Compound & Symmetry & System & Functional & Result & experiment \\
\hline
alpha′-Ag$_3$In & #221 & -0.8% biaxial strain in the (111) plane & PET-OMAD-S (machine-learned potential) & E(ε) − E(0) 0.928 meV atom⁻¹; mean biaxial stress (tension positive) -1.069 GPa & - \\
Sc3W3Sb2 & Amm2 & at 2 GPa & optB88-vdW & density of electronic states g(E) within roughly 0.2 eV on either side of the Fermi level 0.848 states/eV per atom & - \\
Pt$_3$PdSi$_4$ & #6 & -2% biaxial strain in the (010) plane & DFT (PBEsol) & a-axis lattice constant 5.463 Å; b-axis lattice constant 3.658 Å; c-axis lattice parameter 5.839 Å; theoretical density 11.44 g/cm³; nearest-neighbor distance averaged over all atoms 2.411 Å; shortest Pd–neighbor distance in the first coordination shell 2.409 Å & - \\
ordered W$_{0.25}$Mo$_{0.75}$O$_3$ & #6 & - & B3LYP & calculated band-gap energy 2.97 eV & - \\
alpha-alane (AlH$_3$) & - & -2.25% biaxial strain in the (10-10) plane & r2SCAN meta-GGA & E(ε) − E(0) 3.532 meV atom⁻¹; mean biaxial stress (tension positive) -3.024 GPa & - \\
fcc Pt & - & - & optB86b-vdW & density of electronic states g(E) within roughly 0.2 eV on either side of the Fermi level 1.855 states/eV per atom; mean Fermi velocity ⟨v$_F$⟩ 4.185 10⁵ m/s; Voigt–Reuss–Hill shear modulus 60.79 GPa; modulus of elasticity (Hill average) 169.6 GPa; elastic stiffness coefficient c$_{11}$ 331.0 GPa; elastic stiffness coefficient c$_{12}$ 236.9 GPa & shear modulus = 61 GPa (fcc), Young's modulus = 165 GPa (fcc, 298 K, annealed), C11 = 346.7 GPa (cubic, single crystal), C12 = 254 GPa (fcc) \\
InSc$_3$O$_6$ & #146 & - & MACE-MPA-0 (machine-learned potential) & cell volume per atom 12.3 Å^3/atom & - \\
GeSi$_{11}$ & #25 & +3% uniaxial strain along [010], other dimensions held & DFT (PBEsol) & nearest-neighbor distance averaged over all atoms 2.374 Å; shortest Ge–neighbor distance in the first coordination shell 2.402 Å; maximum first-shell Ge–neighbour separation r$_{max}$ 2.440 Å & - \\